First-principles data

Calculations on a substitutional C impurity at the O site complexed with a substitutional La impurity at the Hf site in monoclinic HfO<sub>2</sub> (O site, CN = 4 (Hf), d<sub>avg</sub> = 2.20 Å, M = 1 μB (q = -2), 0 μB (q = -3), metastable at q = -3) with r2SCAN (remark: the pair isn't bound at some charges; the host also self-traps holes; such values missed their lab check) yield an emission width at 0 K (hole capture at charge -3) of 0.47 eV.
Calculations on substitutional Al complexed with substitutional Ga in Si (net magnetization 1 μB (q = -1), 0 μB (q = -2)) with r2SCAN (remark: the pair isn't bound at some charges; such values missed their lab check) yield an emission width at 0 K (hole capture at charge -2) of 0.14 eV.